Computed values

amorphous Ge<sub>0.22</sub>As<sub>0.31</sub>Te<sub>0.47</sub> | r²SCAN+rVV10 (remark: a learned potential made the glass; this method failed its lab check; its conductivities tend to be low) | thermal conductivity at 100 K from Allen-Feldman theory: 0.129 W m⁻¹ K⁻¹ | thermal conductivity at 150 K from Allen-Feldman theory: 0.135 W m⁻¹ K⁻¹ | thermal conductivity at 200 K from Allen-Feldman theory: 0.137 W m⁻¹ K⁻¹ | thermal conductivity at 250 K from Allen-Feldman theory: 0.139 W m⁻¹ K⁻¹ | thermal conductivity at 400 K from Allen-Feldman theory: 0.140 W m⁻¹ K⁻¹ | thermal conductivity at 500 K from Allen-Feldman theory: 0.140 W m⁻¹ K⁻¹